{"formula": "ordered Sr0.5Ca1.5CuO3", "sg": "Cm", "xc": "r2SCAN and HSE06", "remark": "signs depend on the cell's orientation", "e31 coefficient [C/m²]": 0.03, "e32 coefficient [C/m²]": -0.02, "e33 coefficient [C/m²]": -0.01, "e35 coefficient [C/m²]": -0.08}
{"formula": "TlVO2(SO4)·3H2O", "sg": "P21", "xc": "DFT-r2SCAN", "remark": "signs depend on the cell's orientation", "e14 coefficient [C/m²]": 0.03, "e16 coefficient [C/m²]": -0.15, "e21 coefficient [C/m²]": -0.09, "e22 coefficient [C/m²]": -0.26, "e23 coefficient [C/m²]": -0.17, "e25 coefficient [C/m²]": 0.11}
{"formula": "VRuAs", "sg": "F-43m", "xc": "DFT-r2SCAN", "remark": "signs depend on the cell's orientation", "e14 coefficient [C/m²]": -1.58}
{"formula": "BaLuCuFeO5", "sg": "P4mm", "xc": "r2SCAN+U and HSE06", "remark": "signs depend on the cell's orientation", "e15 coefficient [C/m²]": 0.46, "e31 coefficient [C/m²]": 0.17, "e33 coefficient [C/m²]": 2.32}